First-principles data

* Y$_{2}$MgTe$_{4}$ in C2/m: r2SCAN+rVV10 √⟨u_a²⟩ of Y at 298 K 0.104 Å, square root of the b-axis mean-square displacement of Y at 298 K 0.097 Å, root mean square atomic displacement (Y, ∥ c, 298 K) 0.098 Å, √⟨u_a²⟩ of Mg at 298 K 0.122 Å, square root of the b-axis mean-square displacement of Mg at 298 K 0.138 Å, root mean square atomic displacement (Mg, ∥ c, 298 K) 0.132 Å
* NaAgPbBr$_{4}$ in Imma: r2SCAN+rVV10 √⟨u_a²⟩ of Pb at 298 K 0.232 Å, square root of the b-axis mean-square displacement of Pb at 298 K 0.172 Å, root mean square atomic displacement (Pb, ∥ c, 298 K) 0.197 Å, √⟨u_a²⟩ of Br at 298 K 0.200 Å, square root of the b-axis mean-square displacement of Br at 298 K 0.200 Å, root mean square atomic displacement (Br, ∥ c, 298 K) 0.204 Å
* CsCoScSe$_{3}$ in Cmcm: r2SCAN+rVV10 √⟨u_a²⟩ of Sc at 298 K 0.093 Å, square root of the b-axis mean-square displacement of Sc at 298 K 0.120 Å, root mean square atomic displacement (Sc, ∥ c, 298 K) 0.098 Å, √⟨u_a²⟩ of Se at 298 K 0.100 Å, square root of the b-axis mean-square displacement of Se at 298 K 0.111 Å, root mean square atomic displacement (Se, ∥ c, 298 K) 0.100 Å
* AgCoS$_{2}$ in R$\bar{3}$m: DFT-r2SCAN root mean square atomic displacement (Ag, ∥ c, 298 K) 0.079 Å, rms thermal displacement of Ag atoms normal to the c axis at 298 K 0.184 Å, root mean square atomic displacement (Co, ∥ c, 298 K) 0.074 Å, rms thermal displacement of Co atoms normal to the c axis at 298 K 0.067 Å, root mean square atomic displacement (S, ∥ c, 298 K) 0.077 Å, rms thermal displacement of S atoms normal to the c axis at 298 K 0.077 Å
* BaMn2(PO4)2 in R-3: r2SCAN+U root mean square atomic displacement (Ba, ∥ c, 298 K) 0.100 Å, rms thermal displacement of Ba atoms normal to the c axis at 298 K 0.098 Å, root mean square atomic displacement (Mn, ∥ c, 298 K) 0.103 Å, rms thermal displacement of Mn atoms normal to the c axis at 298 K 0.077 Å, root mean square atomic displacement (P, ∥ c, 298 K) 0.081 Å, rms thermal displacement of P atoms normal to the c axis at 298 K 0.066 Å
* Y2Cu2O2TeS in P4mm: DFT-r2SCAN root mean square atomic displacement (Te, ∥ c, 298 K) 0.098 Å, rms thermal displacement of Te atoms normal to the c axis at 298 K 0.096 Å, root mean square atomic displacement (S, ∥ c, 298 K) 0.091 Å, rms thermal displacement of S atoms normal to the c axis at 298 K 0.105 Å
* V3OF5 in C2/m: r2SCAN+U √⟨u_a²⟩ of F at 298 K 0.099 Å, square root of the b-axis mean-square displacement of F at 298 K 0.114 Å, root mean square atomic displacement (F, ∥ c, 298 K) 0.104 Å
* K2MgV2O7 in P42/mnm: DFT-r2SCAN root mean square atomic displacement (O, ∥ c, 298 K) 0.128 Å, rms thermal displacement of O atoms normal to the c axis at 298 K 0.139 Å